Compound & Case & Theory & Remark & Work function shift ΔΦ on coating (vacuum-level step, excluding band bending) [eV] \\
\hline
bare (010) facet of the β polymorph of Ga$_{2}$O$_{3}$ & ordered monolayer of the carboxylic acid C5H10O2 (R-COOH → RCOO* + H*, R = butyl, H* on a surface anion), 4.37 molecules per nm², 3 per cell & rev-vdW-DF2 & this kind of calculation missed its lab check; such changes were mostly too negative & -1.67 \\
bare anatase TiO2(101) & ordered monolayer of the carboxylic acid C13H23F3O2 (R-COOH → RCOO* + H*, R = 12,12,12-trifluorododecyl, H* on a surface anion), 2.58 molecules per nm², 1 per cell & r2SCAN+rVV10 on rev-vdW-DF2 geometries & this kind of calculation missed its lab check; such changes were mostly too negative & -0.89 \\